rev-vdW-DF2 predicts that *SiHN(C(CH3)(NCH3))(CH3) → *SiN(C(CH3)(NCH3))(CH3) + *H over Ru(10-15) (remark: this method missed its lab check) has an Ea from the adsorbed reactant of 0.03 eV. RPBE//rev-vdW-DF2 gives the elementary step HCHO* + * → HCO* + H* on Mo(321) an Ea from the adsorbed reactant of 0.51 eV and an energy of the activated complex relative to the reactant in the gas phase of -1.25 eV. r2SCAN+rVV10//rev-vdW-DF2 gives the elementary step BBB* + * → B2* + B* on Rh(211) (remark: the same calculation in rev-vdW-DF2 missed its lab check; the surface itself rearranges; the saddle has no imaginary mode on a rigid slab; the slab's lower magnetic state isn't used) an Ea from the adsorbed reactant of 0.21 eV.